{"formula": "Cd2STe", "sg": "R3m", "case": "(11-20) surface, 6.5 Å film", "xc": "r²SCAN", "mean distance to the closest neighbouring atom [Å]": 2.573, "z_max − z_min of the slab's atomic positions [Å]": 5.075, "shortest interatomic distance d_min [Å]": 2.470}
{"formula": "cubic Ta₃Sn", "sg": "Pm-3n", "case": "lutetium atom occupying a tin lattice site (Lu_Sn), substituted fraction x = 1/8", "xc": "HSE06", "density of states N(E) averaged over approximately E_F ± 0.4 eV [states/eV per atom]": 0.726}
{"formula": "Pt2Al", "sg": "Pnma", "case": "Zn substituting for Al, 1 in 8", "xc": "r2SCAN+rVV10", "density of states N(E) averaged over approximately E_F ± 0.4 eV [states/eV per atom]": 0.352}
{"formula": "tetragonal ScNi₂P₂", "sg": "I4/mmm", "case": "(100) face, 5.6 Å thin film", "xc": "r²SCAN", "calculated E_g [eV]": 0.00}
{"formula": "BaAu2Ga2", "sg": "I4/mmm", "case": "(100) surface, 4.5 Å film", "xc": "PET-OMat-S (machine-learned potential)", "E_surf [J/m2]": 0.64}
{"formula": "YBi2ScO6", "sg": "P1", "xc": "WC", "remark": "doubtful: it includes the strain energy of another functional's geometry", "ΔE_f [eV per atom]": -2.46}
{"formula": "trigonal BaPtBiO₆", "sg": "P312", "xc": "MS1", "density of states N(E) averaged over approximately E_F ± 0.4 eV [states/eV per atom]": 0.620}
{"formula": "hexagonal YbNi₅", "sg": "P6/mmm", "xc": "PBEsol+SOC", "remark": "4f moments left out", "density of states N(E) averaged over approximately E_F ± 0.4 eV [states/eV per atom]": 1.454, "max. atomic spin moment m_s [Bohr magnetons]": 0.443, "maximum magnitude of the site-projected orbital moment [Bohr magnetons]": 0.043}
{"formula": "monoclinic HfZrTiPd₄As₄", "sg": "Pm", "case": "scandium atom occupying a zirconium lattice site (Sc_Zr), substituted fraction x = 1/4", "xc": "r²SCAN", "calculated E_gap (HOMO-LUMO) [eV]": 0.000}
{"formula": "NiCuIn3", "sg": "P3m1", "case": "Ge substituting for In (next to 3 Cu, 6 In and 2 Ni), 1 in 18", "xc": "PET-MAD-S 1.6 (machine-learned potential)", "substitutional energy [eV]": 0.58}
{"formula": "YAG (yttrium aluminum garnet)", "case": "scandium atom occupying an yttrium lattice site (Sc_Y), substituted fraction x = 1/12", "xc": "HSE06", "substitutional energy [eV]": 0.62}
{"formula": "tetragonal In₄AsPSb₂", "sg": "I-4", "xc": "GAM", "modulus of rigidity (Hill average) [GPa]": 23.48, "modulus of elasticity (Hill average) [GPa]": 58.30, "maximum phonon frequency at Γ (simulation cell) [cm-1]": 263.1, "mixing enthalpy with respect to I-42d In₂PSb and I-42d In₂AsSb [meV atom⁻¹]": 1.806, "Poisson's ratio (Voigt–Reuss–Hill average)": 0.241, "empirical-model Hv [GPa]": 3.546}
{"formula": "HfTi2Si2", "sg": "P4/mbm", "case": "neutral C interstitial, 30-atom cell, from the pure elements", "xc": "HSE06", "remark": "doubtful: it includes the strain energy of another functional's geometry", "formation energy [eV]": 0.03}
{"formula": "GdBi", "sg": "Fm-3m", "case": "(001) surface, 15.7 Å film", "xc": "WC", "total magnetic moment per atom [μB/atom]": 3.49}
{"formula": "cubic ZrNH", "sg": "F-43m", "case": "(110) face, 8.8 Å thin film", "xc": "r²SCAN", "ionization energy [eV]": 4.57}
{"formula": "orthorhombic InAlAsSb", "sg": "Pmmn", "case": "(100) face, 17.5 Å thin film", "xc": "LDA", "remark": "doubtful", "density of states N(E) averaged over approximately E_F ± 0.2 eV [states/eV per atom]": 0.358}
{"formula": "orthorhombic Sr₂MnGaO₅", "sg": "Ima2", "case": "neutral manganese vacancy (V_Mn), 36-atom supercell", "xc": "HSE06", "density of states N(E) averaged over approximately E_F ± 0.4 eV [states/eV per atom]": 0.007, "total spin magnetic moment of the cell [Bohr magnetons]": 9, "max. atomic spin moment m_s [Bohr magnetons]": 2.729}
{"formula": "triclinic Ta₅MoC₅", "sg": "P1", "xc": "PET-MAD-S 1.6 (machine-learned potential)", "ΔE_f [eV per atom]": -0.63}
{"formula": "trigonal K₂Pb₂Ge₂O₇", "sg": "P-3", "xc": "PBEsol", "bulk modulus B [GPa]": 41}
{"formula": "hexagonal Ti₄SiC₂As", "sg": "P-6m2", "case": "(11-20) face, 7.7 Å thin film", "xc": "vdW-DF3-opt1", "remark": "doubtful: it includes the strain energy of another functional's geometry", "E_surf [J/m2]": 2.44}
{"formula": "monoclinic AgCuNiSn", "sg": "P2₁/m", "xc": "HSE06", "density of states N(E) averaged over approximately E_F ± 0.2 eV [states/eV per atom]": 0.294}
{"formula": "rhombohedral LiBa₃SrB₃N₆", "sg": "R-3m", "xc": "r²SCAN", "ΔE_f [eV per atom]": -1.24}
{"formula": "rhombohedral Nb₆Ru₇", "sg": "R-3m", "case": "(10-11) face, 8.7 Å thin film", "xc": "HSE06", "remark": "doubtful: it includes the strain energy of another functional's geometry", "E_surf [J/m2]": 2.48}
{"formula": "LaCu2GaSn", "sg": "P4/nmm", "case": "neutral Cu-on-La antisite, 30-atom cell", "xc": "SOGGA11", "density of states N(E) averaged over approximately E_F ± 0.4 eV [states/eV per atom]": 0.449}